Computed values

Calculations on LaScCu2 in P4/mmm (on the lattice of LaScZn2) with r2SCAN yield a resistivity times mean free path, ρλ (in the basal plane) of 10.33 10⁻¹⁶ Ω m² and a resistivity times mean free path, ρλ (along c) of 15.23 10⁻¹⁶ Ω m². With PBEsol, we obtain for MgCdHgMnO4 in Cm (on the lattice of MgCdHgZnO4) a magnetic moment of 0.54 μB per atom. Calculations on tetragonal V₃Ni₂ in I4/mmm, No. 139 with MEAM (force field) yield a volume of 12.6 Å³ per atom. Calculations on Na2PtI6 in R-3 (+3% uniaxial strain along [11-20]) with r²SCAN+D3(BJ) yield an energy relative to the unstrained cell of 2.044 meV/atom and a uniaxial stress, positive in tension of 0.624 GPa. With HSE06, we obtain for triclinic MgZnSi₂Sb₃P in P1, No. 1 (under uniaxial strain of +0.8% in the [001] direction) a lowest optical phonon at the zone centre (negative if imaginary) of 62.69 cm⁻¹. Calculations on Sn2Ge3SiN8 in R3m (+0.75% uniaxial strain along [0001]) with HSE06 yield a calculated band gap of 2.72 eV. With HSE03, we obtain for triclinic MgInAlSeS₃ in P1, No. 1 a calculated band gap of 3.06 eV. Calculations on trigonal KAgTiF₆ in P312, No. 149 with BLYP yield a lowest optical phonon at the zone centre (negative if imaginary) of 26.41 cm⁻¹.